We ran DFT (PBEsol) on Hf replacing Zn (Hf_Zn) in wurtzite zinc monoxide (P6_3mc) (charge +2) and found that its distance from Hf to O (the 4 nearest O) is 1.96 Å and its stretching force constant between Hf and O (the 4 nearest O) is 17.1 eV/Å².
We ran r2SCAN meta-GGA on Hf replacing Be (Hf_Be) in wurtzite beryllium monoxide (charge +2) and found that its distance from Hf to O (the 3 nearest O) is 1.91 Å and its distance from Hf to O (the 4th nearest O) is 1.95 Å.
When Hf on Ge's site in rutile GeO2 (P42/mnm) (neutral) is calculated with HSE06 hybrid DFT, the distance from Hf to O (the 4 nearest O) is 2.02 Å, the stretching force constant between Hf and O (the 4 nearest O) is 10.8 eV/Å², the distance from Hf to O (the 5th to 6th nearest O) is 2.02 Å and the stretching force constant between Hf and O (the 5th to 6th nearest O) is 9.5 eV/Å².
When Hf replacing Ga (Hf_Ga) in β-gallium sesquioxide (octahedral Ga site, charge +1) is calculated with DFT (PBEsol), the distance from Hf to O (the 5th to 6th nearest O) is 2.14 Å and the stretching force constant between Hf and O (the 5th to 6th nearest O) is 4.0 eV/Å².